Computed values

Crystal & Space group & Theory & Average distance from Ge to its 5 nearest neighbors [Å] \\
\hline
Ti2Co3NiSiGe3 & P1, no. 1 & DFT (r2SCAN) & 2.297 \\
ordered EuZn2Si0.5Ge1.5 & Amm2, no. 38 & DFT-PBEsol & 2.523 \\